Simulation summary

SnAsSe3 [P63mc]
functional: r2SCAN+rVV10
ħω_p: 2.66 eV
r.m.s. Fermi speed: 3.58 ×10⁵ m/s
ρ·λ: 25.9 ×10⁻¹⁶ Ω m²
minimum unscreened plasma frequency: 2.54 eV
largest principal value of ω$_p$: 2.89 eV
ρ × λ (best axis): 21.9 ×10⁻¹⁶ Ω m²

Ca$_2$IrNi$_3$P$_4$ [P-4m2]
functional: r²SCAN
DOS at the Fermi level (SOC included): 0.41 per eV per atom
cohesive energy with SOC: 4.66 eV/atom

RuZn2Ga [P21/m]
functional: r²SCAN
Zn–Zn nearest-neighbor distance: 2.48 Å
Ru–Ga nearest-neighbor distance: 2.55 Å

GaO [Imm2]
functional: r²SCAN
Pugh's ratio B/G: 1.75
longitudinal acoustic velocity: 5.38 km s⁻¹
speed of sound (transverse waves): 3.06 km s⁻¹
mean sound velocity v$_m$: 3.40 km s⁻¹
Θ$_D$: 408 K
κ$_{min}$: 1.0 W/m-K

BaBi$_3$ [Cmcm]
functional: r2SCAN+rVV10
average Bader volume per Ba atom: 28.2 Å3
average Bader volume per Bi atom: 38.5 Å3

C$_{16}$H$_{11}$N$_5$S$_2$ [P-1]
functional: r2SCAN+rVV10
H–N nearest-neighbor distance: 1.03 Å
C–H nearest-neighbor distance: 1.08 Å
N–N nearest-neighbor distance: 1.27 Å
C–N nearest-neighbor distance: 1.32 Å
C–C nearest-neighbor distance: 1.36 Å
C–S nearest-neighbor distance: 1.70 Å

Cl$_6$CsK$_2$Sc [R3]
functional: r2SCAN+rVV10
ΔH$_f$: -2.4 eV/atom

As$_2$F$_{12}$MnO$_4$S$_2$ [Fdd2]
functional: r2SCAN+U shifted to the HSE06 gap
refractive index along the a axis at 589 nm: 1.52
index of refraction for b-polarized light (589 nm): 1.54
refractive index along the c axis at 589 nm: 1.48

Ni$_4$Pt$_5$ [I4/mmm]
functional: r²SCAN
cell volume per atom: 13 Å^3/atom

ordered PtTe$_{0.5}$Se$_{0.5}$ [R3m]
functional: r2SCAN+rVV10
Se 4p PDOS per atom integrated over occupied states: 4.3
barycentre of the filled part of the Se 4p band referenced to the Fermi energy: -4.01 eV

CSeY$_4$ [C2/c]
functional: r²SCAN
ħω_p: 1.79 eV
r.m.s. Fermi speed: 2.40 ×10⁵ m/s
ρ·λ: 39.4 ×10⁻¹⁶ Ω m²
minimum unscreened plasma frequency: 0.81 eV
largest principal value of ω$_p$: 2.37 eV
ρ × λ (best axis): 22.4 ×10⁻¹⁶ Ω m²

Ge$_2$IrPdY [I-4m2]
functional: r²SCAN
yttrium 4d density of states at the Fermi energy per eV per yttrium atom: 0.51
iridium 5d density of states at the Fermi energy per eV per iridium atom: 0.76
palladium 4d density of states at the Fermi energy per eV per palladium atom: 0.42
germanium 4s density of states at the Fermi energy per eV per germanium atom: 0.027
germanium 4p density of states at the Fermi energy per eV per germanium atom: 0.26

Cl$_6$PtTl$_2$ [Fm-3m]
functional: GW (G₀W₀@r2SCAN)
calculated minimum direct band gap: 3.67 eV
quasiparticle residue at the top of the valence band: 0.78
CBM quasiparticle weight Z: 0.78
bandgap calculated with spin–orbit coupling (SOC): 3.49 eV
calculated direct band gap with SOC: 3.61 eV

AsHf$_2$Rh [P2$_1$/m]
functional: r²SCAN
Rh-site V$_{zz}$: 7.23 ×10²¹ V/m²
EFG asymmetry parameter η at the Rh site: 0.69
As-site V$_{zz}$: 2.33 ×10²¹ V/m²
EFG asymmetry parameter η at the As site: 0.33
magnitude of e²qQ/h at the As site: 17.5 MHz
highest pure quadrupole resonance frequency of arsenic: 8.93 MHz

O$_6$Pt$_2$Rh [C2/m]
functional: r2SCAN+rVV10
conduction-band mass along the layers: 3.0 m₀
electron density-of-states effective mass: 4.6 m₀
conduction band effective density of states N$_c$ at 300 K: 2.4e+20 cm⁻³
energy of the next same-spin conduction band above the lowest conduction band: 1.62 eV
m$_h$*: 1.7 m₀
hole mass m$_h$ along the layers: 1.3 m₀

Cu2Au3 [I4/mmm]
functional: r²SCAN
CIE 1976 lightness: 83
a* (CIELAB colour): 2
CIE 1976 b* coordinate: 11
C* (CIELAB color): 11